Computed values

| Formula | System | Method | Remark | HOMO level of the slab before the etch step (E_vac = 0) [eV] | E_LUMO − E_vac of the slab before reaction [eV] |
|---|---|---|---|---|---|
| non-crystalline Si3N4 with surface concentrations [NH2] = 4.3 nm⁻² and [NH] = 4.3 nm⁻² | etch step (*N)SiF3 + HF(g) + H2O(g) → *NH + H2O(g) + SiF4(g) (HF breaking the last Si-N back bond, with H2O as the proton's relay; once the site has reacted with 2 HF), reacting Si initially has nearest neighbors F at 1.58, 1.58 and 1.58 Å and N at 1.67 Å and loses its bond to the one at 1.67 Å, 1.16 nm² cell | r2SCAN+rVV10 | one patch of a glass that a learned potential made; one site of one small amorphous model; the surface is metastable, as it has a lower form | -5.13 | -1.17 |